| formula | symmetry | system | method | shortest W–C separation, defect charge +2 [angstrom] | off-center distance of the W dopant, charge state +2 [angstrom] | shortest W–C separation, defect charge +1 [angstrom] | off-center distance of the W dopant, charge state +1 [angstrom] | shortest W–C separation, defect charge 0 [angstrom] | off-center distance of the W dopant, charge state 0 [angstrom] |
|---|---|---|---|---|---|---|---|---|---|
| 4H-SiC | P63mc | W on Si's site, on the 2a site with 4 C neighbours at a mean 1.88 Å | HSE06 | 1.94 | 0.05 | 1.98 | 0.07 | 2.01 | 0.13 |